Computed values

r²SCAN run on Mg2TlIn (F-43m) finished: ΔHf = 0.06 eV per atom